Calculated properties

We ran r2SCAN-L on YBaCuFeO5 [P4mm] (remark: not the ground state) and found that its net magnetic moment is 0.5 μB per atom. We ran r2SCAN+SOC on CuSiSO2 [Pmc21] and found that its net magnetic moment is 0.1 μB per atom. When Mn3Pb [P63/mmc] is calculated with HISS, the net magnetic moment is 3.5 μB per atom. We ran r2SCAN+SOC on Mg2NiO3 [Immm] and found that its net magnetic moment is 0.0 μB per atom.